First-principles data

1. clean (111) surface of gold, gain peak (mostly the symmetric C-H stretch of CH3 bonded to N) in the infrared difference spectrum (after less before, reacting groups only, field normal to the surface, 20 cm-1 line width) of the step SiMe3(NMe2) → SiMe3* + NMe2*, 1.2 nm² cell: r2SCAN+rVV10 (remark: not checked against measurements; the real surface's full reconstruction is left out; the product may have lower forms) infrared intensity gained (per cell, as that of one line of the same height) 22 km/mol
2. beta-Ga₂O₃, calcium-carbon pair (CaGa–CO), charge 0, spin 1/2, on the O site with 3 Ga at a mean 1.91 Å and the Ga site with 6 O at a mean 2.00 Å, about C1 symmetry, nucleus: O with 3 Ga at 1.84 to 1.91 Å, 2.93 Å from the atom with the most spin: HSE06 net p spin on the atom (in its PAW sphere) 0.019 electrons
3. hydrogenated amorphous silicon carbonitride (SiCN:H) with 21% H (modelled as Si46N32C26H28), reaction Si-H + HBr → Si-Br + H2 of one molecule with one Si-H bond, at one 1.49 Å bond picked for a low transition state, with the attacked Si bonded to H at 1.49, N at 1.77, C at 2.01 and C at 2.08 Å, and the leaving H to 1 Si: r2SCAN+rVV10 (remark: the glass is a bond-switching model; this glass's gap and easiest reactions may be those of defects; the molecule splits at another bond first) zero-point correction to the reaction energy (from the free gas and the empty glass, with the by-product removed to the gas) -0.10 eV
4. beta-Si₃N₄ in P6₃/m, silicon-site iridium (IrSi), charge -2, spin 1/2, about C1 symmetry, nucleus: Si with 4 N at 1.63 to 1.75 Å, 3.16 Å from the atom with the most spin: r2SCAN on HSE06 geometries (remark: the ground state is unsure) net spin on the atom (in its Voronoi cell) 0.006 electrons
5. diffusion of the pair of substitutional Cl and a vacancy on Si sites along the coincidence interface of tetragonal MoSi2(110) with N-terminated TiN(111), matched at 4:9 surface cells, rotated by 0.1°, TiN strained by 0.9% and 0.6%: RPBE (remark: the same calculation in r2SCAN missed its lab check; an idealized interface) segregation energy from the same defect in bulk MoSi2 (negative if bound) -2.87 eV
6. amorphous In-Ga-Zn-O (In:Ga:Zn = 1:4:1), O atom (neighbours Ga at 1.95 Å (which has 5 O), Ga at 2.10 Å (5 O), In at 2.14 Å (5 O), In at 2.17 Å (6 O); 2.45 Å from the defect) at an O vacancy (charge 0; the missing O was bonded to 1 In, 2 Ga and 1 Zn; nearest metals Ga at 1.5 Å, Zn at 1.7 Å, Ga at 2.3 Å, In at 2.3 Å and Ga at 3.5 Å): r2SCAN (remark: such values missed their lab check; a learned potential made the glass) quadrupole coupling C_Q of ¹⁷O -2.26 MHz, field-gradient asymmetry η 0.49
7. gaseous WCl(NH2), name: amidochlorotungsten: binary-encounter-Bethe (BEB) theory on Hartree-Fock orbitals with an ωB97M-V threshold (remark: not checked against measurements; a ground state's spin is unsure) total electron-impact ionization cross section at 8 eV 0.0133 Å², total electron-impact ionization cross section at 10 eV 0.285 Å²
8. amorphous In2O3, O atom (neighbours In at 2.13 Å (which has 6 O), In at 2.17 Å (6 O), In at 2.21 Å (5 O), In at 2.31 Å (6 O); 2.37 Å from the defect) at an O vacancy holding one H (charge +1; as H on metal; the missing O was bonded to 4 In; nearest metals In at 2.0 Å, In at 2.4 Å, In at 2.5 Å, In at 2.6 Å and In at 3.4 Å): LAK ΔSCF on r2SCAN geometries (remark: not checked against measurements; a learned potential made the glass; without the cell's charged background, about 0.2 eV higher per unit of positive charge) core-level O 1s binding-energy shift (relative to its element's mean in the defect-free film) 0.07 eV
9. CH₂C(O)CHCC(ads) → CHC(O)CHCC(ads) + H(ads) on RuAl(110) with mixed Al/Ru termination: optB88-vdW//rev-vdW-DF2 (remark: not checked against measurements) reaction energy (each species adsorbed separately) 0.20 eV
10. rutile (TiO₂), titanium-site molybdenum (MoTi), net spin 1 μB at charge +1 and 2 μB at charge 0: r2SCAN (remark: depends on the cell's size; such energies were too low in their lab check) vertical photoionization energy (electron release from charge 0) 0.99 eV
11. an intermediate of the gas-phase reaction CoCp(CO)2 + SiF(OSiH3)3 → CoF(CO)2 + Si(OSiH3)3(cyclo[CHCHCHCHCH]), singlet, with both the old and the new bonds; second reactant: a molecular model of a fluoride; surface modeled: silica: ωB97X-D3(BJ) Co-C distance (bond that the reaction breaks) 2.04 Å, Co-C Mayer bond order (bond that the reaction breaks) 2.35, Si-F distance (bond that the reaction breaks) 1.88 Å, Si-F Mayer bond order (bond that the reaction breaks) 0.54, Co-F distance (bond that the reaction forms) 2.02 Å, Co-F Mayer bond order (bond that the reaction forms) 0.35
12. cubic ordered Ga₀.₈₇₅Al₀.₁₂₅As in F-43m, aluminum-site hafnium (HfAl), an ordered alloy, with the pure elements as reservoirs: rev-vdW-DF2 with HSE06 band edges (remark: not checked against measurements) formation energy with Fermi level in mid gap 1.17 eV, most stable charge with Fermi level in mid gap 1 e
13. hexagonal Ta₅N₆ in P6₃/mcm, ruthenium interstitial (Ruᵢ): PBEsol on r2SCAN geometries (remark: not checked against measurements) solution energy (against bulk Ru) 4.11 eV
14. MoO₂Br₂* → MoO₂Br* + Br* on H-precovered, Si-terminated tetragonal MoSi₂(112) (7.3 H/nm²), 1.24 nm² cell: harmonic transition-state theory on rev-vdW-DF2 (remark: this method missed its lab check on clean surfaces' barriers; the surface itself rearranges; the layer rearranges into a higher form than its reference, and a lower one may exist; the saddle has no imaginary mode on a rigid slab; may be too fast, as any rise to the separated fragments isn't counted) log10 of the forward rate constant in s⁻¹ (200 °C) 3.4, log10 of the forward rate constant in s⁻¹ (300 °C) 5.0, log10 of the forward rate constant in s⁻¹ (400 °C) 6.1
15. 4H-SiC in P63mc, Sc on Si's site next to interstitial F, in its lowest form at each charge: HSE06 (remark: not checked against measurements) change in formation energy at a hydrostatic volume change of -1.5% (charge 0) 430 meV, change in formation energy at a hydrostatic volume change of +1.5% (charge 0) -421 meV, change in formation energy at -2% biaxial strain in the (001) plane (charge 0) 854 meV, change in formation energy at +2% biaxial strain in the (001) plane (charge 0) -834 meV, change in formation energy at -1% strain under uniaxial stress along [100] in the most favourable orientation (charge 0) 160 meV, change in formation energy at +1% strain under uniaxial stress along [100] in the most favourable orientation (charge 0) -173 meV
16. hydroxylated m-HfO₂(001) with 7.6 bridging OH/nm², band of the bend of OH bonded to two Hf and Mo (the higher in wavenumber of 2 such; one mode per cell) at the reacting site before the step O-H* + O-MoO2Cl* → (O)2MoO2* + HCl (earlier: MoO2Cl2 binds at O-H and loses Cl as HCl), 1.1 nm² cell: r2SCAN+rVV10 (remark: such values missed their lab check in r2SCAN+rVV10) harmonic wavenumber 789 cm-1